Calculations on ordered Ge0.375Si0.625 (No. 121) with LDA yield a calculated largest gap near EF of 0.402 eV and a calculated HOMO-LUMO energy gap ΔEHL of 0.402 eV.
With HSE06, we obtain for a neutral Se-site vacancy (VSe) (site 1 of 2) in ordered PbS0.4Se0.6 (No. 71) (30-atom cell) a calculated largest gap near EF of 0.420 eV and a calculated HOMO-LUMO energy gap ΔEHL of 0.420 eV.
With mBEEF, we obtain for L21 AlVMn2 (remark: doubtful) a magnetization M of 0.5 Bohr magnetons per atom. Measurements on it find a saturation moment per atom of 0.455 μB (L2_1).
Calculations on Ti at the Y position (TiY) (site 2 of 2) in ZrY2CaO6 (No. 146) (1 in 8) with optB88-vdW (remark: doubtful: it includes the strain energy of another functional's geometry) yield a substitution energy E_sub of 2.8 eV.
With HSE06, we obtain for SrI2(010) surface (No. 61) (15.2 Å film) a calculated direct gap Eg,dir of 4.594 eV.
With r²SCAN, we obtain for a neutral Ir-site vacancy (VIr) (site 1 of 3) in ordered IrGa0.2Al0.8 (No. 123) (40-atom cell, from the pure elements) a formation enthalpy of 1.5 eV.
With r²SCAN, we obtain for RuWNbTi (No. 47) a unit-cell parameter a of 3.148 Å, a unit-cell parameter b of 4.432 Å and a length of lattice vector c of 4.507 Å.
Calculations on neutral antisite vanadium on the Cu sublattice in CuAu6V (No. 47) (32-atom cell) with N12 yield a DOS within ~0.4 eV of EF of 0.849 states/eV per atom, a spin polarization near the Fermi level of 8.87 %, a cell spin magnetic moment of 3.248 Bohr magnetons and a largest local magnetic moment (spin contribution) of 2.367 Bohr magnetons.
With r2SCAN+D3(BJ), we obtain for Ga2InTeSe2 (No. 8) a mean spacing of neighbouring layers of 8.382 Å.
Calculations on FeCr3B2 (No. 42) with MACE-MPA-0 (machine-learned potential) yield an average volume per atom of 9 Å³ per atom.
With BEEF-vdW, we obtain for a sheet of Hf3Ta2Se10 (C2/m) (2 layers) an electron work function of 5.4 eV.
Calculations on the (001) surface of CoS2Cl2 (C2/m) (7.0 Å film) with PBEsol yield a surface energy γ of 0.4 J/m².
With r²SCAN, we obtain for Zn2Rh4Sr3 (No. 12) a calculated energy gap of 0.0 eV.
With TASK, we obtain for O at the N position (ON) (5-fold site) in MnCa3N3 (No. 63) (1 in 12) a cell spin magnetic moment of 1 Bohr magnetons and a largest local magnetic moment (spin contribution) of 3.070 Bohr magnetons.
Calculations on ordered Hf0.5Zr1.5Au(110) surface (No. 99) (9.2 Å film) with r²SCAN yield a surface energy γ of 1.9 J/m².
Calculations on the (010) surface of ZrNi5B2 (Immm) (15.2 Å film) with HISS yield a DOS within ~0.2 eV of EF of 0.262 states/eV per atom.